First-principles data

| Compound | Symmetry | Case | Theory | Remark | Strain energy E_s at biaxial strain ε = 6% [meV per atom] | Strain energy E_s at biaxial strain ε = 8% [meV per atom] | Strain energy E_s at biaxial strain ε = 10% [meV per atom] | Strain energy E_s at biaxial strain ε = 12% [meV per atom] | Strain energy E_s at biaxial strain ε = 14% [meV per atom] | Strain energy E_s at biaxial strain ε = 16% [meV per atom] |
|---|---|---|---|---|---|---|---|---|---|---|
| CoAl | Pm-3m | in biaxial tension in (100), equal strains in the plane, free along its normal | DFT (r2SCAN) | run without spin, though a magnetic state lies lower at the highest stress; past the first instability in r2SCAN | 87.2 | 149.0 | 223.2 | 307.9 | 401.4 | 502.2 |